Computed values

[HSE06-D3(BJ)//r2SCAN+rVV10] β-Si3N4(10-10) with 4.5 NH2 and 4.5 NH per nm², etch step (*N)3SiF + HCl(g) → (*N)2SiClF + *NH (HCl breaking the Si-N back bond), 1.32 nm² cell (remark: not checked against measurements; a proton is already shared or passed in the adsorbed state): reactant adsorption energy (negative if bound) = -1.38 eV
[r2SCAN+rVV10] Si(100)-(2×1), with one H on each dimer atom, etch step (*Si)2(*SiH)Si(NH2) + HCl(g) → (*Si)2SiCl(NH2) + *SiH2 (HCl breaking the Si-Si dimer bond), 1.18 nm² cell (remark: not checked against measurements; a proton is already shared or passed in the adsorbed state): reactant adsorption energy (negative if bound) = -0.65 eV